Task: estimate the DFT (PBEsol) result for trigonal Mg3Zn5O8 (No. 156) ((11-20) in-plane biaxial strain of -1%).
Answer: (11-20) out-of-plane strain 1.108 %

Q: What does DFT (PBEsol) give for hexagonal GeSi3 (No. 187) ((11-20) in-plane biaxial strain of +0.75%)?
A: The (11-20) out-of-plane strain is -0.347 %.